Simulation summary

Calculations on a neutral missing O atom in GaAl3O6 (P-1, #2) (2i site at (0.26, 0.51, 0.0), O-rich conditions) with r2SCAN meta-GGA yield a formation energy of 5.44 eV. With r2SCAN meta-GGA, we obtain for a neutral In vacancy in Zr2InN (P63/mmc) (In-rich) a formation energy of 2.65 eV. With r2SCAN meta-GGA, we obtain for a neutral missing Mn atom in L10 MnAl (Mn-rich conditions) a formation energy of 1.58 eV. Calculations on a neutral missing P atom in CuPt-ordered In2AsP (P-rich conditions) with r²SCAN+rVV10 yield a formation energy of 2.98 eV. With r2SCAN meta-GGA, we obtain for a neutral missing Pt atom in FeSi-type PtAl (Pt-rich conditions) a formation energy of 2.14 eV. With r²SCAN+rVV10, we obtain for a neutral missing Se atom in Nd4PmTm3Se8 (R-3m, #166) (18h position, fractional coordinates 0.16, 0.84, 0.09, under selenium-rich conditions) a formation energy of 4.44 eV. With r²SCAN+rVV10, we obtain for a neutral missing S atom in GeSiS3 (P21/c, #14) (Wyckoff 4e, x = 0.05, y = 0.66, z = 0.9, sulfur-rich growth conditions) a formation energy of 2.19 eV. With r²SCAN+rVV10, we obtain for a neutral missing Se atom in Ta2NiSe7 (C2/m, #12) (4i site at (0.07, 0, 0.29), Se-rich conditions) a formation energy of 0.84 eV.